Simulation summary

LaHg₂Al intermetallic (space group Fm3̄m) by HSE06 => computed band gap E_g 0.00 eV
Ti₉Al₃C₂N (space group P3̄m1), -2.4% biaxial strain in the (10-10) plane by r²SCAN => c-axis length 7.020 Å, density 4.369 g/cm3, mean nearest-neighbour distance 2.213 Å, minimum first-shell distance around N 2.030 Å, longest N–neighbour distance in the first coordination sphere 2.079 Å, ε_⊥ (normal to the (101̄0) plane) 2.147 %
HfFePd₆ intermetallic (space group P4/mmm) by GGA-PBEsol => volume per atom 14.7 Å³/atom
ScHI₂ (space group R3m) by rVV10+SOC => hole effective mass (harmonic mean over directions) 1.110 m₀
Li₂SnF₆ (lithium tin fluoride) (space group P321) by HSE06 => computed band gap E_g 8.01 eV
TiTe₃ (titanium telluride) (space group P2₁/m), +1.5% uniaxial strain along [100] by r²SCAN+D3(BJ) => density of states within about 0.2 eV of the Fermi energy 0.324 states/eV per atom, elastic strain energy 1.668 meV per atom, axial stress under uniaxial loading (tensile positive) 1.238 GPa
Sn₃Se₃S₂Te (space group Cm) by rev-vdW-DF2 => computed smallest direct gap 0.620 eV
FeZn6 (space group Fm-3m), +1% biaxial strain in the (111) plane by GGA-PBEsol => net magnetization 0.15 μB/atom
SmFe₂C₂ (samarium iron carbide) (space group I4/mmm) by PET-OMat-S (machine-learned potential) => C44 59.04 GPa, polycrystalline Poisson's ratio ν (Hill average) 0.273, longitudinal wave velocity of the polycrystalline aggregate 5.773 km s⁻¹, polycrystalline shear wave velocity 3.226 km s⁻¹, Debye temperature (elastic) 470.0 K
Mo₅Ni₆Al intermetallic (space group Immm) by MACE-MPA-0 (machine-learned potential) => B_0 207 GPa
PdCdIn₄ intermetallic (space group P4/mmm) by HSE06 => computed band gap E_g 0.00 eV
TeAsI (space group P2₁/m), -1.2% biaxial strain in the (100) plane by HLE16 (remark: doubtful) => hole effective mass (harmonic mean over directions) 1.301 m₀
MgHf₃Ir₂NiIn₂ (space group Amm2) by rVV10 (remark: doubtful: it includes the strain energy of another functional's geometry) => formation energy -0.51 eV atom⁻¹
SrCu₃ intermetallic (space group R3̄m) by HSE12s => density of states within about 0.2 eV of the Fermi energy 0.317 states/eV per atom, average band velocity magnitude at E_F 7.890 10⁵ m/s
Au₅Zn₃ intermetallic (space group P4/mmm), +1.5% biaxial strain in the (001) plane by PET-MAD-S 1.6 (machine-learned potential) => elastic strain energy 1.221 meV per atom, avg. in-plane stress (+ = tension) 0.844 GPa
MgPd₂Ag intermetallic (space group Fm3̄m) by r²SCAN+D3(BJ) (remark: doubtful) => average band velocity magnitude at E_F 10.20 10⁵ m/s